Simulation summary

Na4ZnPAs [R3m] was studied in HSE06@PBE, where its calculated VBM–CBM gap equals 1.33 eV.
orthorhombic Fe6CoMn [#25] was studied in DFT (PBEsol), where its electronic DOS in a window of about ±0.2 eV centered on the Fermi energy equals 1.194 states/eV per atom.
Within DFT (PBEsol), Sc2HfSiO7 [Cm] is found to have a harmonic average of the effective mass of holes over crystal directions of 2.961 m0.
Co3Cu3Cd2N2 [P-4m2] (+1.6% biaxial strain in the (001) plane) was studied in HSE03, where its maximum spin magnetic moment on a single atom equals 1.678 μ_B.